Within rSCAN, tetragonal Ba2SrCaO4 in #123 is found to have a formation energy of -2.83 eV/atom. Within r2SCAN, the trigonal HgBi2 (10-10) surface in #164 (3.9 Å film) is found to have a density of states within about 0.2 eV of the Fermi level of 0.454 states/eV per atom. Within r2SCAN, the (110) surface of Zr2RuZn in P4/mmm (6.9 Å film) is found to have a mean distance to the nearest neighbour of 2.762 Å, a distance between the film's outermost nuclei of 4.671 Å and a shortest distance between two atoms of 2.668 Å. the orthorhombic CdZn2Te3 (010) surface in #44 (6.6 Å film) was studied in vdW-DF2 (remark: doubtful: it includes the strain energy of another functional's geometry), where its surface energy equals 0.27 J/m2. Within r2SCAN, the trigonal Sr2YS3 (10-10) surface in #164 (10.5 Å film) is found to have a mean distance to the nearest neighbour of 2.807 Å, a distance between the film's outermost nuclei of 9.552 Å and a shortest distance between two atoms of 2.606 Å. A Pb dopant on a Cd site (Pb_Cd) (site 1 of 3) in orthorhombic Cd4S3Se in #31 (1 in 16) was studied in LDA, where its calculated widest gap near the Fermi level equals 0.735 eV and its calculated gap between filled and empty levels equals 0.735 eV. Within HSE06+D3, monoclinic InBr3 in #12 is found to have a calculated smallest direct gap of 3.951 eV. The (110) surface of LaYRhCu in F-43m (12.3 Å film) was studied in OFR2, where its density of states within about 0.2 eV of the Fermi level equals 0.804 states/eV per atom. Within LDA, a C dopant on a F site (C_F) (2-fold site) in tetragonal CaAg5F8 in #82 (1 in 16) (remark: doubtful: it includes the strain energy of another functional's geometry) is found to have a substitution energy of 4.53 eV. Within optB88-vdW, the triclinic Ba2Se3 (010) surface in #2 (19.6 Å film) (remark: doubtful: it includes the strain energy of another functional's geometry) is found to have a surface energy of 0.58 J/m2. Within r2SCAN, the tetragonal YTi2Ru3 (110) surface in #123 (4.4 Å film) is found to have a work function of 3.99 eV. Within r2SCAN+D3(BJ), monoclinic Al3InSe4 in #8 is found to have a mean distance from In to its 4 nearest neighbours of 2.633 Å and a mean distance from Al to its 4 nearest neighbours of 2.489 Å. The (010) surface of La2WN4 in Fddd (5.3 Å film) was studied in PBEsol, where its calculated smallest direct gap equals 1.526 eV. the monoclinic Na2IrO4 (001) surface in #12 (15.7 Å film) was studied in r2SCAN, where its mean distance to the nearest neighbour equals 2.028 Å, its distance between the film's outermost nuclei equals 13.78 Å and its shortest distance between two atoms equals 1.820 Å. Within SOGGA, monoclinic CoNi2Pt2 in #5 is found to have a density of states within about 0.4 eV of the Fermi level of 1.341 states/eV per atom, a spin polarisation near the Fermi level of -49.30 % and a largest spin moment on one atom of 1.874 μB. Within PBEsol, hexagonal CoPdNi2 in #187 (remark: without LO-TO splitting) is found to have a highest zone-center phonon frequency of 308 cm-1. orthorhombic Mn3Fe2Co in #35 was studied in MACE-MPA-0 (machine-learned potential) (remark: without LO-TO splitting), where its highest zone-center phonon frequency equals 217 cm-1. A N dopant on an O site (N_O) (site 3 of 3) in triclinic Ba2LaRuO6 in #2 (1 in 24) was studied in HSE06 (remark: not the ground state), where its calculated widest gap near the Fermi level equals 1.786 eV, its calculated gap between filled and empty levels equals 1.786 eV, its net spin moment of the cell equals 9 μB and its largest spin moment on one atom equals 1.876 μB. A neutral Zr monovacancy (V_Zr) (site 3 of 3) in monoclinic Zr3Nb4N7 in #8 (42-atom cell, from the pure elements) was studied in r2SCAN+D3(BJ)-ATM, where its formation energy equals 2.02 eV. A neutral Au interstitial in La4Pt3Au in Pmm2 (32-atom cell, from the pure elements) was studied in PET-OMat-S (machine-learned potential), where its formation energy equals 0.88 eV. Within r2SCAN, a neutral Ge-on-Fe antisite defect (Ge_Fe) (site 4 of 6) in orthorhombic MnFe14Ge in #65 (32-atom cell) is found to have a mean outward shift of the defect site's first shell of neighbours of 0.018 Å and a largest shift of a host atom of 0.020 Å. Within mBEEF, Au4AgCu2Sn5 in P3m1 is found to have a density of states within about 0.4 eV of the Fermi level of 0.369 states/eV per atom. cubic Laves phase PuIr2 was studied in HSE06 (remark: doubtful: the cells may be in different spin or electronic states, so their differences needn't come from the stated change), where its density of states within about 0.4 eV of the Fermi level equals 1.030 states/eV per atom, its spin polarisation near the Fermi level equals 60.60 % and its largest spin moment on one atom equals 4.746 μB. Hf4V4SiGe3 in Amm2 was studied in SOGGA, where its density of states within about 0.4 eV of the Fermi level equals 0.575 states/eV per atom.